Simulation summary

According to PET-MAD-S 1.6 (machine-learned potential), Al3B2As4Sb (R3m) has a cell volume per atom of 20.2 Å³/atom. According to GAM, rhombohedral As₄Ga₃In₄P₃ (R3m) has a formation energy from the elements of -0.16 eV per atom.